Simulation summary

With rev-vdW-DF2, we obtain for the band of the bend of CH bonded to C and Si (the lower in wavenumber of 2 such; one mode per cell) at the reacting site after the step C2H2(g) → C2H2* (at the two atoms of one dimer (bare Si and bare Si)) on otherwise H-covered 3C-SiC(001)-2×1 (1.5 nm² cell) (remark: not checked against measurements; the product may have lower forms) an IR band intensity per simulation cell (electric field along the surface normal) of 0.0 km/mol. With r2SCAN+rVV10//rev-vdW-DF2, we obtain for the surface step H2* + I* → HI* + H* over Al/Sc-terminated Al3Sc(111) (remark: not checked against measurements) a reaction energy at infinite separation of the adsorbed species of 1.27 eV.